interstitial Cu near the interface of SiO2 on Si3N4 (0.5 Å into the amorphous SiO2 from interface 2, bonded to 2 N + 2 O at charge +2, bonded to 1 N + 1 O + 2 Si at charge -1) was studied in r2SCAN meta-GGA (remark: one site in one model; not converged with the cell's size; its depth differs with its charge; the same calculation in HSE06 missed its lab check), where its effective electron correlation energy, U_eff, of the defect in charge state 0 equals -0.08 eV.

The reaction Si-Si + H2S → Si-SH + H-Si of one molecule with one Si-Si bond in amorphous SiC:H with a hydrogen content of 42 at.% (simulation cell Si40C44H60) (single site chosen for a low-energy TS: bond length 2.4 Å, Si under attack bound to 3 C and 1 Si, departing Si bound to 3 C and 1 Si with angles of 96°, 101° and 118° to that bond) was studied in transition-state theory on r2SCAN+rVV10 (remark: not checked against measurements; the glass is a bond-switching model; other bonds change too; may be several orders of magnitude too high; no tunnelling or back reaction), where its common logarithm of the rate constant in s⁻¹ at T = 25 °C, given a molecule neighboring the bond equals -6.5 and its lg r at 25 °C (reaction frequency r per bond in s⁻¹, gas uptake equilibrated at 1 bar) equals -10.0.